Calculated properties

| formula | symmetry | functional | result |
|---|---|---|---|
| monoclinic HfTi2Ni2Pd2As4 | #6 | r2SCAN meta-GGA | E_form -0.78 eV atom⁻¹ |
| tetragonal Fe2Ni9Rh | #123 | r2SCAN meta-GGA | ε1 at 633 nm -13; imaginary part of the dielectric function at 633 nm 31 |
| tetragonal CaIr2Ga2 | #129 | r2SCAN meta-GGA | density of states at the Fermi level with spin-orbit coupling 0.34 per eV per atom |
| hexagonal Sr4Zn3Si5 | #187 | r2SCAN meta-GGA | Zn 3d PDOS per atom integrated over occupied states 10; normalized first moment of the occupied Zn 3d projected density of states about EF -7.54 eV; Si 3p PDOS per atom integrated over occupied states 3.8; normalized first moment of the occupied Si 3p projected density of states about EF -2.44 eV |